{"formula": "triclinic V₂Mg₂O₇", "case": "under biaxial strain of -1% in the (010) plane", "xc": "r²SCAN", "energy relative to the unstrained cell [meV/atom]": 1.373, "mean in-plane stress, positive in tension [GPa]": -1.833}
{"formula": "c-Zr3N4", "sg": "I-43d", "case": "+2% biaxial strain in the (001) plane, other dimensions held", "xc": "r2SCAN+SOC", "energy relative to the unstrained cell [meV/atom]": 10.93, "mean in-plane stress, positive in tension [GPa]": 7.221}
{"formula": "zinc-blende AlP", "sg": "F-43m", "case": "-3% biaxial strain in the (111) plane", "xc": "optPBE-vdW", "energy relative to the unstrained cell [meV/atom]": 23.23, "mean in-plane stress, positive in tension [GPa]": -6.099}
{"formula": "NaCl-type GaN", "case": "under biaxial strain of +4.5% in the (110) plane, other dimensions fixed", "xc": "PET-OMat-S (machine-learned potential)", "energy relative to the unstrained cell [meV/atom]": 57.28, "mean in-plane stress, positive in tension [GPa]": 19.02}
{"formula": "Al₄GeO₈", "sg": "No. 12", "case": "uniaxial strain ∥ [100]: -2%", "xc": "r²SCAN", "energy relative to the unstrained cell [meV/atom]": 2.209, "uniaxial stress, positive in tension [GPa]": -3.509}
{"formula": "TiBaLi₂O₄", "sg": "No. 121", "case": "uniaxial strain ∥ [001]: +1.5%", "xc": "PBEsol", "energy relative to the unstrained cell [meV/atom]": 0.821, "uniaxial stress, positive in tension [GPa]": 1.311}
{"formula": "NbScSr₂O₆", "sg": "No. 12", "case": "+2.4% [001]/[010] shear strain", "xc": "MACE-MPA-0 (machine-learned potential)", "energy relative to the unstrained cell [meV/atom]": 1.372, "shear stress [GPa]": 1.367}
{"formula": "Sn₂Be₂PAs₃", "sg": "No. 5", "case": "under biaxial strain of +1.5% in the (001) plane", "xc": "PBEsol", "energy relative to the unstrained cell [meV/atom]": 3.953, "mean in-plane stress, positive in tension [GPa]": 1.951}
{"formula": "HgZnBe₂S₄", "sg": "No. 111", "case": "under biaxial strain of +1% in the (001) plane", "xc": "PBEsol", "energy relative to the unstrained cell [meV/atom]": 1.117, "mean in-plane stress, positive in tension [GPa]": 0.994}
{"formula": "In3GaAs3Sb", "sg": "Pm", "case": "+1.5% uniaxial strain along [001], other dimensions held", "xc": "r²SCAN", "energy relative to the unstrained cell [meV/atom]": 2.020, "uniaxial stress, positive in tension [GPa]": 1.490}
{"formula": "H₃SBr", "sg": "No. 160", "case": "uniaxial strain ∥ [11̄00]: +1.5%", "xc": "r2SCAN+D4", "energy relative to the unstrained cell [meV/atom]": 0.234, "uniaxial stress, positive in tension [GPa]": 0.344}
{"formula": "SnCdP₂ chalcopyrite", "case": "+4.5% [001]/[100] shear strain", "xc": "MACE-MPA-0 (machine-learned potential)", "energy relative to the unstrained cell [meV/atom]": 4.560, "shear stress [GPa]": 1.240}